{"compound": "a-InGaZnO4 (cooling rate 3 K/ps)", "system": "O atom (bonded to 1 In and 3 Zn; 3.65 Å from the defect) at interstitial H (charge +1; as a hydroxyl; nearest metals Ga at 2.5 Å, Zn at 2.7 Å, Zn at 2.7 Å, In at 2.8 Å and Zn at 2.8 Å)", "method": "LAK on r²SCAN geometries", "remark": "such values missed their lab check; a learned potential made the glass", "¹⁷O C_Q [MHz]": -1.65}
{"compound": "amorphous 1:1:2 indium-gallium-zinc oxide", "system": "O atom (bonded to 2 Ga and 1 Zn at 1.85 to 1.93 Å), defect-free, quenched sample 6", "method": "r²SCAN with semicore states", "remark": "such values missed their lab check; a learned potential made the glass", "¹⁷O C_Q [MHz]": 5.73}
{"compound": "amorphous 5:1:3 indium-gallium-zinc oxide", "system": "O atom (neighbours Ga at 1.84 Å (which has 4 O), Zn at 1.96 Å (4 O), In at 2.01 Å (5 O); 2.9 Å from the defect) at an O vacancy holding one H (charge +1; as H on metal; the missing O was bonded to 2 In and 2 Zn; nearest metals Zn at 1.7 Å, In at 2.5 Å, In at 2.7 Å, Zn at 2.8 Å and Ga at 3.1 Å)", "method": "LAK on r²SCAN geometries", "remark": "such values missed their lab check; a learned potential made the glass; includes a lasting rearrangement of the glass", "¹⁷O C_Q [MHz]": 4.30, "EFG asymmetry parameter η": 0.51}
{"compound": "amorphous 1:3:6 indium-gallium-zinc oxide", "system": "O atom (of a hydroxyl; neighbours Zn at 1.92 Å (which has 3 O), Zn at 2.04 Å (5 O); H at 0.990 Å; 0.99 Å from the defect) at an O vacancy holding two H (charge +2; as one H on metal and a hydroxyl; the missing O was bonded to 1 In, 1 Ga and 2 Zn; nearest metals Ga at 1.9 Å, Zn at 2.0 Å, Zn at 2.2 Å, In at 3.1 Å and Ga at 3.5 Å)", "method": "HSE06 on r²SCAN geometries", "remark": "such values missed their lab check; a learned potential made the glass; the sign means little, as η is near 1", "¹⁷O C_Q [MHz]": -4.42, "EFG asymmetry parameter η": 0.90}
{"compound": "amorphous 10:1:1 indium-gallium-zinc oxide", "system": "O atom (bonded to 3 In and 1 Zn; 3.72 Å from the defect) at interstitial H (charge +1; as a hydroxyl; nearest metals Ga at 2.4 Å, In at 2.6 Å, In at 2.9 Å, In at 3.1 Å and In at 3.3 Å)", "method": "LAK on r²SCAN geometries", "remark": "such values missed their lab check; a learned potential made the glass; includes a lasting rearrangement of the glass", "¹⁷O C_Q [MHz]": 1.45}
{"compound": "amorphous Ga-Zn-O with Ga:Zn = 1:5", "system": "O atom (bonded to 3 Zn; 2.98 Å from the defect) at an O vacancy (charge +2; the missing O was bonded to 4 Zn; nearest metals Zn at 2.1 Å, Zn at 2.3 Å, Zn at 2.3 Å, Zn at 2.4 Å and Zn at 2.9 Å)", "method": "LAK on r²SCAN geometries", "remark": "such values missed their lab check; a learned potential made the glass", "¹⁷O C_Q [MHz]": 5.01}
{"compound": "amorphous In2O3", "system": "O atom (bonded to 3 In; 2.78 Å from the defect) at interstitial H (charge -1; as H on metal; nearest metals In at 1.8 Å, In at 2.0 Å, In at 3.1 Å, In at 3.4 Å and In at 3.4 Å)", "method": "LAK on r²SCAN geometries", "remark": "such values missed their lab check; a learned potential made the glass; usually not the lowest form at this charge; includes a lasting rearrangement of the glass", "¹⁷O C_Q [MHz]": 4.70}
{"compound": "amorphous 2:1:1 indium-gallium-zinc oxide", "system": "O atom (bonded to 3 Ga and 1 Zn; to 2 Ga and 1 Zn without the defect; 2.69 Å from the defect) at an O vacancy holding two H (charge +2; as one H on metal and a hydroxyl; the missing O was bonded to 1 In, 1 Ga and 2 Zn; nearest metals In at 1.8 Å, Zn at 2.0 Å, Zn at 2.2 Å, Ga at 2.4 Å and Zn at 3.6 Å)", "method": "DFT-r2SCAN", "remark": "such values missed their lab check; a learned potential made the glass", "¹⁷O C_Q [MHz]": 3.88, "EFG asymmetry parameter η": 0.70}